{"compound": "AgPdSrBa", "space_group": "F-43m", "system": "neutral V_Ba defect, periodic cell with 32 atoms", "method": "r2SCAN meta-GGA", "density of states within about 0.4 eV of the Fermi level [states/eV per atom]": 0.456}